compound & symmetry & system & theory & theoretical E$_g$ (direct) [eV] \\
\hline
RuO$_4$ & C2/c & pressure: 3 GPa & B1WC & 3.469 \\